First-principles data

In3PAs2 (Imm2) by GGA-PBE => max. Γ phonon freq. (computed cell) 292.3 cm⁻¹
Ge1 Si1 Th2(010) (Pmc2₁), slab thickness = 11.7 Å by r²SCAN => WF 3.3 eV
Ag1 Bi1 Cl1 P1, sulfur-on-phosphorus substitution in a sheet, in-plane strain εxx = εyy = +1%, 11.1% S by WC (remark: doubtful) => WF 3.7 eV
Ge2 Sb1 Sc1 Se5 (P3m1) by LDA (remark: doubtful: it includes the strain energy of another functional's geometry) => formation energy per atom -0.6 eV atom⁻¹
Cd1 S5 Se1 Zn5 (P3m1), neutral sulfur vacancy defect (site 1 of 5), cell size N_atoms = 36 by vdW-DF-C09 => calculated widest DOS gap near the Fermi level EF 1.462 eV, calculated occupied-unoccupied gap 1.462 eV
AgInAsCl (P3m1) by GGA-PBEsol => arithmetic mean of the Voigt and Reuss shear moduli 14.58 GPa, modulus of elasticity (Hill average) 39.31 GPa, C11 70.39 GPa, C12 35.77 GPa
Si4 Ta1 W1 (C2/m) by r²SCAN => a-axis length 8.592 angstrom, b-axis lattice constant 3.240 angstrom, c-axis length 6.485 angstrom
Ga4 S5 Se1 (P1) by GGA-PBE => calculated Eg 1.4 eV